Calculated properties

Within MACE-MPA-0 (machine-learned potential), Na substituting for Cd (site 2 of 3) in ScCd3InO6 (R3m) (1 in 12) is found to have an energy of substitution of 0.18 eV.
Within r²SCAN, Ge replacing Bi in a sheet of CuZnBi (1-in-8 replacement) is found to have an energy of substitution of 0.66 eV.